Simulation summary

formula & space group & system & theory & theoretical band gap [eV] \\
\hline
HgCu2SbSe2S2 & Fmm2 & 1 + 1 superlattice & HSE06 & 0.00 \\
SrCu3Si & P4/nmm & - & r²SCAN & 0.00 \\